DFT results

Within r²SCAN, MoC (P63/mmc) is found to have a volume of 12.0 Å³/atom.

Within SG4, ZrNiSi (P-62m) is found to have a volume of 14.6 Å³/atom.

ordered Hg0.5Zn0.5Se (Ima2) was studied in r²SCAN, where its volume equals 26.0 Å³/atom.

Within r²SCAN, CdTl4P4Se (R3m) (+1.2% uniaxial strain along [1-100]) is found to have a volume of 28.0 Å³/atom.